GGA-PBEsol predicts that BaAgBi [#187] has a density of states within about 0.2 eV of the Fermi level of 0.189 states/eV per atom and a mean Fermi velocity of 2.687 10⁵ m/s.